Simulation summary

Compound, Symmetry, System, Method, Remark, Surface energy σ [J m⁻²]
HfNb₄Sb₄ (hafnium niobium antimonide), "I4/m, no. 87", (210) face, DFT (r2SCAN), -, 1.1
Ag5TlIn7, Imm2, (001) surface, DFT (r2SCAN), -, 0.5
C15 HfW₂, -, (210) face, DFT (r2SCAN), -, 3.4
LiGe₂As₃, "Cc, no. 9", (001) face, r²SCAN+rVV10, may be polar, 0.7
Bi₂AsSe, "R-3m, no. 166", (01-12) face, r²SCAN+rVV10, -, 0.3
CsTlO, C2/m, (100) surface, DFT (r2SCAN), -, 0.1
BiIn(BO₃)₂, "C2, no. 5", (11-1) face, DFT (r2SCAN), -, 0.7
CePdSb (cerium palladium antimonide), "P6₃/mmc, no. 194", (11-24) face, DFT (r2SCAN), -, 0.9
YRe₂ intermetallic, "P6₃/mmc, no. 194", (10-10) face, DFT (r2SCAN), -, 2.1
PbTiS2, R-3m, (01-15) surface, DFT (r2SCAN), -, 0.4
orthorhombic LuGaO₃, -, (001) face, DFT (r2SCAN), -, 1.6
BaPt₂S₃ (barium platinum sulfide), "P4₁2₁2, no. 92", (102) face, DFT (r2SCAN), may be polar, 0.9
NaAg₇Ta₄Nb₄O₂₄, "I4mm, no. 107", (101) face, DFT (r2SCAN), -, 1.0
GdNi₂Al₃ intermetallic, "P6/mmm, no. 191", (11-20) face, DFT (r2SCAN), -, 1.7
Ba2MgMoO6, Fm-3m, (110) surface, r²SCAN+U, -, 1.1
Mg₃ZnGa₈Sn₄N₁₆, "I-4m2, no. 119", (100) face, DFT (r2SCAN), -, 1.9
Sc₂ZrCo intermetallic, "Pnma, no. 62", "(031) face, no spin", DFT (PBEsol), -, 1.6
HfPd intermetallic, "Cmcm, no. 63", (111) face, DFT (r2SCAN), -, 1.7
spinel ZnFeCrO₄, "Imma, no. 74", (110) face, r²SCAN+U, may be polar, 1.7
Pd₂Si (palladium silicide), "I4/mmm, no. 139", (101) face, DFT (r2SCAN), -, 1.1
CeAl₂Ge₂ (cerium aluminum germanide), "P-3m1, no. 164", (10-12) face, r²SCAN+rVV10, -, 0.9
CaNi₃Al₂ intermetallic, "P6/mmm, no. 191", "(10-10) face, no spin", DFT (r2SCAN), -, 1.6
NiTeO₃, "Pnma, no. 62", (100) face, r²SCAN+U, -, 0.6
Zr4IrCu, I422, (111) surface, DFT (r2SCAN), -, 1.9
CaPt₃ intermetallic, "Pm-3m, no. 221", (221) face, DFT (r2SCAN), -, 1.3
LiB₆ (lithium boride), "Pm-3m, no. 221", (211) face, DFT (r2SCAN), -, 1.4
Y₂Hf₂N₃ (yttrium hafnium nitride), "C2/m, no. 12", (201) face, r²SCAN+rVV10, -, 2.0
ErPdSn intermetallic, "P-62m, no. 189", (20-21) face, DFT (r2SCAN), -, 1.2
CuGa₂O₄ (copper gallium oxide), "I4₁/amd, no. 141", (110) face, r²SCAN+rVV10, may be polar, 1.5
Sr₃Zr₂O₇ (strontium zirconium oxide), "I4/mmm, no. 139", (100) face, DFT (r2SCAN), -, 1.1
GdV2O4, Fddd, (111) surface, r²SCAN+U+rVV10, may be polar, 1.7
Ca3SbBr3, Pm-3m, (110) surface, r²SCAN+rVV10, -, 0.6